Calculated properties

Crystal  Symmetry  System  Functional  Remark  Result
GaAlSb2  P-4m2  Be on Al's site, an ordered alloy, with the pure elements as reservoirs  rev-vdW-DF2 with HSE06 band edges  not checked against measurements  formation energy with Fermi level in mid gap 0.43 eV; most stable charge with Fermi level in mid gap -1 e
rhombohedral perovskite LaAlO₃  -  Gd_{Al}, atoms exchanged with reservoirs of the pure elements  r2SCAN with HSE06 band edges  not converged with the cell's size; the guest's 4f shell is frozen; not checked against measurements  formation energy with Fermi level in mid gap 2.98 eV; most stable charge with Fermi level in mid gap 0.00 e
indium aluminum arsenide In₃AlAs₄  P-43m  Ca_{Al}, ordered alloy, chemical potentials referenced to the elemental phases  rev-vdW-DF2 with HSE06 band edges  not converged with the cell's size; not checked against measurements  formation energy with Fermi level in mid gap 0.39 eV; most stable charge with Fermi level in mid gap -1 e
rhombohedral Bi₂Se₃  R-3m  Y_{Bi}, atoms exchanged with reservoirs of the pure elements  rev-vdW-DF2 with HSE06 band edges  not checked against measurements  formation energy with Fermi level in mid gap -3.72 eV; most stable charge with Fermi level in mid gap 0.00 e
Ge₄SeS₃  P-1  Hf_{Ge}, ordered alloy, site 2i, nearest neighbors S ×3, mean distance 2.44 Å, μ set to pure-element values  r2SCAN+rVV10 with HSE06 band edges  not checked against measurements  formation energy with Fermi level in mid gap -1.33 eV; most stable charge with Fermi level in mid gap 2 e
yttrium aluminum nitride YAl₃N₄  Cm  Rh_{Al}, ordered compound, not a random alloy, Wyckoff site 2a, 4 × N at d_avg = 1.95 Å, Δμ_i = 0 for every element i (relative to the pure element)  hybrid DFT (HSE06)  a hybrid suits this metal reservoir poorly; not checked against measurements  formation energy with Fermi level in mid gap 5.08 eV; most stable charge with Fermi level in mid gap 0.00 e; formation energy with Fermi level at valence band top (charge +2) 2.99 eV; formation energy with Fermi level at valence band top (charge +1) 3.80 eV; formation energy with Fermi level at valence band top (charge 0) 5.08 eV; formation energy with Fermi level at valence band top (charge -1) 7.22 eV
zinc-blende InSb  F-43m  interstitial Au, with the pure elements as reservoirs  hybrid DFT (HSE06)  an unsure finite-size correction; a lower state may be missing; not checked against measurements  formation energy with Fermi level in mid gap 0.93 eV; most stable charge with Fermi level in mid gap 1 e; formation energy with Fermi level at valence band top (charge +1) 0.75 eV
Al₂SbAs  P-4m2  Ge_{As}, ordered alloy, chemical potentials referenced to the elemental phases  r2SCAN+rVV10 with HSE06 band edges  not checked against measurements  formation energy with Fermi level in mid gap 1.53 eV; most stable charge with Fermi level in mid gap -1 e
Al4Sb3As  P-43m  Ni on Al's site, an ordered alloy, with the pure elements as reservoirs  hybrid DFT (HSE06)  a hybrid suits this metal reservoir poorly; not checked against measurements  formation energy with Fermi level in mid gap 1.17 eV; most stable charge with Fermi level in mid gap -1 e; formation energy with Fermi level at valence band top (charge 0) 1.79 eV; formation energy with Fermi level at valence band top (charge -1) 1.89 eV; formation energy with Fermi level at valence band top (charge -2) 3.22 eV
cubic La₂O₃  Ia-3  Pt_{La}, Wyckoff position 24d, 6 O neighbors, mean distance 2.45 Å, chemical potentials referenced to the elemental phases (Δμ_i = 0)  r2SCAN with HSE06 band edges  not checked against measurements  formation energy with Fermi level in mid gap 9.12 eV; most stable charge with Fermi level in mid gap -1 e
BiSbTe₃  P2/m  Be_{Bi}, ordered alloy, chemical potentials referenced to the elemental phases  r2SCAN+rVV10 with HSE06 band edges  an unsure finite-size correction; not checked against measurements  formation energy with Fermi level in mid gap 0.42 eV; most stable charge with Fermi level in mid gap -1 e
zinc-blende GaSb  F-43m  Rh on Ga's site, with the pure elements as reservoirs  rev-vdW-DF2 with HSE06 band edges  an unsure finite-size correction; a lower state may be missing; not checked against measurements  formation energy with Fermi level in mid gap 1.06 eV; most stable charge with Fermi level in mid gap 0.00 e
gallium aluminum phosphide Ga₃AlP₄  P-43m  Si_{Al}, ordered alloy, chemical potentials referenced to the elemental phases  r2SCAN with HSE06 band edges  not checked against measurements  formation energy with Fermi level in mid gap 1.25 eV; most stable charge with Fermi level in mid gap 1 e
Al₈SbAs₇  F-43m  Arᵢ, ordered alloy, chemical potentials referenced to the elemental phases  hybrid DFT (HSE06)  a lower state may be missing; not checked against measurements  formation energy with Fermi level in mid gap 4.22 eV; most stable charge with Fermi level in mid gap 0.00 e; formation energy with Fermi level at valence band top (charge 0) 4.22 eV
gallium aluminum arsenide Ga₇AlAs₈  F-43m  H_{As}, ordered alloy, 16e site, 4 Ga neighbours at a mean 2.46 Å, pure elements as reservoirs  rev-vdW-DF2 with HSE06 band edges  not checked against measurements  formation energy with Fermi level in mid gap 2.75 eV; most stable charge with Fermi level in mid gap 0.00 e
InAl3As4  P-43m  Bi on Al's site, an ordered alloy, with the pure elements as reservoirs  rev-vdW-DF2 with HSE06 band edges  not checked against measurements  formation energy with Fermi level in mid gap 2.48 eV; most stable charge with Fermi level in mid gap 0.00 e
HfZrO4  P21  K on Zr's site, an ordered alloy, with the pure elements as reservoirs  r2SCAN with HSE06 band edges  not checked against measurements  formation energy with Fermi level in mid gap 8.20 eV; most stable charge with Fermi level in mid gap -3 e
2H-MoSe2  P63/mmc  Ni on Mo's site, with the pure elements as reservoirs  hybrid DFT (HSE06)  a hybrid suits this metal reservoir poorly; not checked against measurements  formation energy with Fermi level in mid gap 3.81 eV; most stable charge with Fermi level in mid gap -1 e; formation energy with Fermi level at valence band top (charge +1) 3.86 eV; formation energy with Fermi level at valence band top (charge 0) 3.94 eV; formation energy with Fermi level at valence band top (charge -1) 4.52 eV; formation energy with Fermi level at valence band top (charge -2) 5.69 eV
MgZnO2  Pmc21  Nb on Mg's site, an ordered alloy, with the pure elements as reservoirs  hybrid DFT (HSE06)  a hybrid suits this metal reservoir poorly; not checked against measurements  formation energy with Fermi level in mid gap -0.25 eV; most stable charge with Fermi level in mid gap 3 e; formation energy with Fermi level at valence band top (charge +3) -6.05 eV; formation energy with Fermi level at valence band top (charge +2) -3.57 eV; formation energy with Fermi level at valence band top (charge +1) -0.01 eV
orthorhombic Sb₂S₃  -  P_{S}, Wyckoff 4c, CN = 3 (Sb), d_avg = 2.72 Å, μ_i = μ_i(elemental phase)  r2SCAN+rVV10 with HSE06 band edges  not checked against measurements  formation energy with Fermi level in mid gap 1.22 eV; most stable charge with Fermi level in mid gap -1 e
indium aluminum phosphide InAlP₂  P-4m2  Ruᵢ, atoms exchanged with reservoirs of the pure elements  rev-vdW-DF2 with HSE06 band edges  a lower state may be missing; not checked against measurements  formation energy with Fermi level in mid gap 2.88 eV; most stable charge with Fermi level in mid gap 1 e
As₂Se₃  C2/m  Ir_{As}, at the 4i position with 6 Se nearest neighbours, average bond length 2.68 Å, with elemental reservoirs  rev-vdW-DF2 with HSE06 band edges  not checked against measurements  formation energy with Fermi level in mid gap -0.26 eV; most stable charge with Fermi level in mid gap 0.00 e
HfSiO₄  I4₁/amd  Cu_{Hf}, atoms exchanged with reservoirs of the pure elements  rev-vdW-DF2 with HSE06 band edges  not checked against measurements  formation energy with Fermi level in mid gap 9.82 eV; most stable charge with Fermi level in mid gap -2 e
MgAl₂O₄ spinel  -  S_{O}, atoms exchanged with reservoirs of the pure elements  hybrid DFT (HSE06)  not checked against measurements  formation energy with Fermi level in mid gap 5.15 eV; most stable charge with Fermi level in mid gap 0.00 e; formation energy with Fermi level at valence band top (charge +4) -0.37 eV; formation energy with Fermi level at valence band top (charge +2) 2.04 eV; formation energy with Fermi level at valence band top (charge 0) 5.15 eV